DFT results

We ran DD-PBE0 on interstitial F in amorphous In2O3 (at a site where it rests at charge -1 as a fluoride ion, with F bonded to In at 2.22 Å, In at 2.24 Å, Fermi level at the conduction band minimum, against ½F2) (remark: a learned potential made the glass; not checked against measurements; one site in one model) and found that its E_f (q = -1) is -2.82 eV.

When Ir(cyclo[CCH2CH2CHCHCH2CH2CH])(MeCp) adsorbed on Ir(211) is calculated with RPBE//rev-vdW-DF2 (remark: the same calculation in rev-vdW-DF2 missed its lab check; some starts fell apart, so it may be short-lived), the formation energy E_f with respect to solid iridium and gaseous CH4 and H2 is 14.93 eV.

We ran HSE06 hybrid DFT on fluorine substituting for oxygen in amorphous gallium zinc oxide with Ga:Zn = 1:2 (at an O site originally bonded to Zn at 1.95 Å, Zn at 1.97 Å, Zn at 2.00 Å, Zn at 2.02 Å, Fermi level at the conduction band minimum, against ½F2 and ½O2) (remark: a learned potential made the glass; not checked against measurements; one site in one model) and found that its E_f (q = +1) is -0.67 eV.

When AlH(CH3)2Br adsorbate on Al-terminated γ-TiAl (110) is calculated with rev-vdW-DF2 (remark: this method missed its lab check; a bond is so stretched that an adsorbate may be little more than its pieces; some starts fell apart, so it may be short-lived), the formation energy w.r.t. Al(s) + HBr(g) + CH4(g) + H2(g) is -1.28 eV.

When Al(CH3O)Cl surface species on an Al3Ta(110) slab with aluminum termination is calculated with optB88-vdW//rev-vdW-DF2 (remark: the same calculation in rev-vdW-DF2 missed its lab check), the ΔEf (vs. Al(s), CH4(g), H2O(g), HCl(g), H2(g)) is -2.51 eV.

We ran optB88-vdW//rev-vdW-DF2 on CH2CCHCH on the (10-15) surface of ruthenium (remark: the same calculation in rev-vdW-DF2 missed its lab check) and found that its E_f (vs. CH4(g), H2(g)) is 2.94 eV.

When interstitial O in amorphous In-Ga-Zn oxide (In:Ga:Zn = 3:1:1) (at a site where it rests at charge 0 as a peroxide ion, with O bonded to In at 2.19 Å, In at 2.24 Å, and O bonded to Zn at 2.05 Å, In at 2.21 Å, In at 2.22 Å, Fermi level at the conduction band minimum, against ½O2) is calculated with HSE06 hybrid DFT (remark: a learned potential made the glass; not checked against measurements, and a related check on crystals missed; a single hole may be bound too weakly; one site in one model), the E_f (q = -1) is 0.67 eV.

We ran rev-vdW-DF2 on CoH(PF3) adsorbed on Co/Si-terminated CoSi(100) (remark: this method missed its lab check) and found that its formation energy w.r.t. Co(s) + HF(g) + PH3(g) + H2(g) is -2.81 eV.